Simulation summary

RPBE gives BeMn (space group Pm-3m) (compare: mixture) a RPBE band gap of 0.00 eV.